Task: estimate the TPSS result for KLiTe [P4/nmm].
Answer: enthalpy of formation -1.1 eV atom⁻¹

Task: estimate the r2SCAN+SOC result for La₂YGa [P4/mmm].
Answer: enthalpy of formation -0.3 eV atom⁻¹

Task: estimate the r2SCAN result for Ag2CaSnCl6 [R3].
Answer: enthalpy of formation -1.4 eV atom⁻¹

Q: What does PBEsol give for ordered Sc₀.₅Al₀.₅N [Pmmm]?
A: The enthalpy of formation is -1.7 eV atom⁻¹.

Q: What does r2SCAN give for W₂CuRh [Pmm2]?
A: The enthalpy of formation is 0.1 eV atom⁻¹.

Task: estimate the r2SCAN result for CsRbZnS [F-43m].
Answer: enthalpy of formation -0.6 eV atom⁻¹

Task: estimate the rMS-RPBEl result for TlCdRhF6 [P312].
Answer: enthalpy of formation -1.7 eV atom⁻¹

Q: What does PBEsol give for Sc₆Se₃TeO₂ [C2/m]?
A: The enthalpy of formation is -1.8 eV atom⁻¹.

Task: estimate the MACE-MPA-0+D3(BJ) (machine-learned potential) result for Sb2S2Se [R3m].
Answer: enthalpy of formation -0.3 eV atom⁻¹

Task: estimate the HSE06 result for Nb₂InC (niobium indium carbide) [R3m].
Answer: enthalpy of formation -0.6 eV atom⁻¹

Task: estimate the HSE06 result for SrAg₂GeSi [I4mm] (remark: doubtful: it includes the strain energy of another functional's geometry).
Answer: enthalpy of formation -0.3 eV atom⁻¹

Q: What does MACE-MPA-0 (machine-learned potential) give for YSc₂In₃Te₄S₂ [C2]?
A: The enthalpy of formation is -1.1 eV atom⁻¹.

Q: What does r2SCAN give for YAgTe₂ [C2/m]?
A: The enthalpy of formation is -1.1 eV atom⁻¹.

Task: estimate the HSE06 result for ZnTiF6 [C2/m] (remark: doubtful: it includes the strain energy of another functional's geometry).
Answer: enthalpy of formation -3.2 eV atom⁻¹

Task: estimate the vdW-DF-cx result for Ir₄N [Pm-3m].
Answer: enthalpy of formation 0.7 eV atom⁻¹

Q: What does MS-B86bl give for SrCu₅ [F-43m]?
A: The enthalpy of formation is 0.1 eV atom⁻¹.

Task: estimate the LDA result for HfTiSi [P-62m].
Answer: enthalpy of formation -0.8 eV atom⁻¹

Q: What does PBEsol give for TiNbAl₆ [C2/m]?
A: The enthalpy of formation is -0.4 eV atom⁻¹.

Q: What does MS-PBEl give for LaAlO₃ (lanthanum aluminate) [Imma] (remark: doubtful: it includes the strain energy of another functional's geometry)?
A: The enthalpy of formation is -3.3 eV atom⁻¹.
As measured, LaAlO3 (perovskite, R-3c) has a formation enthalpy of -1801.6 kJ/mol (298 K).

Q: What does rMS-RPBEl give for Ba2SrAl2MoO9 [P-3m1]?
A: The enthalpy of formation is -2.6 eV atom⁻¹.

Task: estimate the PBEsol result for ZnCdSi₂As₄ [I-4].
Answer: enthalpy of formation -0.1 eV atom⁻¹

Task: estimate the PBEsol result for TaW3Ag2 [Cmmm].
Answer: enthalpy of formation 0.3 eV atom⁻¹

Task: estimate the r2SCAN+rVV10 result for KCo₂As₂ [I4/mmm].
Answer: enthalpy of formation -0.4 eV atom⁻¹

Task: estimate the PET-OMat-S (machine-learned potential) result for HfSc₃Pd₂Au₆ [I4mm].
Answer: enthalpy of formation -0.8 eV atom⁻¹